rev-vdW-DF2 gives CCCHCHCC on Si/Ti-terminated Ti5Si3(0001) (remark: the program warned about an electronic state) a minimum bond length from adsorbed-species carbon to surface titanium of 1.98 angstrom, a minimum bond length from adsorbed-species carbon to surface silicon of 1.84 angstrom, a longest carbon-carbon bond length in the adsorbate of 1.45 angstrom and a largest C-H bond length inside the adsorbate of 1.10 angstrom.